First-principles data

formula, space group, method, remark, onset of direct absorption at 1 per μm [eV], calculated onset above band gap [eV], onset of direct absorption at 10 per μm [eV], direct absorption at 589 nm [per μm], efficiency of an ideal solar cell 0.5 μm thick by direct absorption [%]
magnesium platinum fluoride (MgPtF₆), No. 148, r2SCAN shifted to the HSE06 gap, -, 4.86, 0.13, 5.04, 0.00, 0.0
rubidium lead thulium chloride (RbPbTmCl₆), No. 149, r2SCAN+rVV10 shifted to the HSE06 gap, 4f levels left out, 5.63, 0.13, 5.67, 0.00, 0.0
BaSnF₄ (barium tetrafluorostannate), No. 63, r2SCAN shifted to the HSE06 gap, -, 4.50, 0.22, 4.51, 0.00, 0.0
BiNbO₄ (bismuth niobate), No. 36, r2SCAN shifted to the HSE06 gap, -, 3.99, 0.36, 4.38, 0.00, 0.0
LiCr2SbO6, R3, r2SCAN+U shifted to the HSE06 gap, -, 4.27, 0.13, 4.52, 0.00, 0.0
NaScF4, P31, r2SCAN shifted to the HSE06 gap, -, 8.91, 0.07, 9.19, 0.00, 0.0
calcium lead chloride (Ca₂PbCl₆), No. 162, r2SCAN+rVV10 shifted to the HSE06 gap, -, 5.32, 0.07, 5.61, 0.00, 0.0
FeHP2O7, P21/c, r2SCAN+U shifted to the HSE06 gap, -, 4.05, 0.08, 4.24, 0.00, 0.0